Calculated properties

With GGA-PBE, we obtain for Ti$_{2}$MoPt in Fm-3m an elastic constant C44 of 75.42 GPa, a Poisson's ratio (Hill average) of 0.301, a longitudinal speed of sound in a polycrystal of 5.495 km/s, a transverse speed of sound in a polycrystal of 2.931 km/s and an elastic Debye temperature of 390.9 K.